First-principles data

LaRu₂Si₂ in #139 was studied in r²SCAN+rVV10, where its shear modulus equals 82 GPa and its Young's modulus equals 203 GPa.

Within r²SCAN, FGdO₄₇Sn₂₃ in #38 is found to have a shear modulus of 93 GPa and a Young's modulus of 242 GPa.

NaO₃Tc in #62 was studied in r²SCAN, where its shear modulus equals 96 GPa and its Young's modulus equals 236 GPa.

Within r²SCAN, AgNb₂O₆ in #60 is found to have a shear modulus of 53 GPa and a Young's modulus of 140 GPa.

Ga₂Ge₂N₂NaTh₂ in #166 was studied in r²SCAN+rVV10, where its shear modulus equals 44 GPa and its Young's modulus equals 106 GPa.

Within r²SCAN, Li₂N₂Ti in #164 is found to have a shear modulus of 127 GPa and a Young's modulus of 290 GPa.

Within r²SCAN+U+rVV10, CuGa₂O₁₂Se₄ in #14 is found to have a shear modulus of 20 GPa and a Young's modulus of 49 GPa.

antiperovskite AuORb₃ was studied in r²SCAN, where its shear modulus equals 10 GPa and its Young's modulus equals 26 GPa.

Within r²SCAN, Cu₂MgO₄ in #88 is found to have a shear modulus of 71 GPa and a Young's modulus of 183 GPa.

Gd₇O₃₂Ta₈Zr in #5 was studied in r²SCAN, where its shear modulus equals 73 GPa and its Young's modulus equals 189 GPa.

Co2TeO6 in P42/mnm was studied in r²SCAN+U, where its shear modulus equals 123 GPa and its Young's modulus equals 316 GPa.

Within r²SCAN+U, O₂₅TiV₉ in #2 is found to have a shear modulus of 32 GPa and a Young's modulus of 72 GPa.

O₁₀S₂SnSr₆Zr₂ in #2 was studied in r²SCAN, where its shear modulus equals 59 GPa and its Young's modulus equals 149 GPa.

NiCu4Zn in C2 was studied in r²SCAN, where its shear modulus equals 60 GPa and its Young's modulus equals 160 GPa.

IrS₃Sc in #148 was studied in r²SCAN, where its shear modulus equals 56 GPa and its Young's modulus equals 145 GPa.

Within r²SCAN, FeIrRbSc₄Te₂ in #123 is found to have a shear modulus of 22 GPa and a Young's modulus of 56 GPa.

AgCFeO₆Se in #146 was studied in r²SCAN+U+rVV10, where its shear modulus equals 35 GPa and its Young's modulus equals 94 GPa.

Al₈Ni₉Si₈ in #216 was studied in r²SCAN, where its shear modulus equals 79 GPa and its Young's modulus equals 205 GPa.

Within r²SCAN, Ba₂Pd₃ in #64 is found to have a shear modulus of 18 GPa and a Young's modulus of 49 GPa.

Be₃MgSe₃Te in #31 was studied in r²SCAN, where its shear modulus equals 34 GPa and its Young's modulus equals 88 GPa.

GeI₈In₂ in #12 was studied in r²SCAN+rVV10, where its shear modulus equals 6 GPa and its Young's modulus equals 15 GPa.

GaSe₂ in #2 was studied in r²SCAN+D4, where its shear modulus equals 13 GPa and its Young's modulus equals 33 GPa.

Within r²SCAN, RhSm₄Sn₄ in #12 is found to have a shear modulus of 38 GPa and a Young's modulus of 97 GPa.

Within r²SCAN, Cu₂Ni₃Pt₁₃ in #162 is found to have a shear modulus of 86 GPa and a Young's modulus of 230 GPa.